First-principles data

Compound	Case	Theory	Remark	Mean ICOHP of the intact back bonds to Ge before the modification (surface Ge bonded to 1 F of the added atoms) [eV]	Mean ICOHP of the intact back bonds to Ge after the modification (surface Ge bonded to 1 F of the added atoms) [eV]
originally adsorbate-free Ge(100) with buckled dimer rows in p(2×2) order, with 3.1 F nm⁻² added by adsorption	surface area of 1.28 nm² per cell	r2SCAN+rVV10	from a provisional projection	-4.86	-5.04